Compound	Functional	Remark	Result
reaction B2* → 2 B* on Al-terminated θ-CuAl2(001)	r2SCAN+rVV10//rev-vdW-DF2	not checked against measurements	reaction energy (each species adsorbed separately) 0.31 eV
gas-phase ion-pair formation e⁻ + SeH(SMe) → Se(SMe)⁺ + H⁻ + e⁻	r2SCAN-D4//ωB97X-D3(BJ)	not checked against measurements	thermochemical threshold energy at 0 K 10.46 eV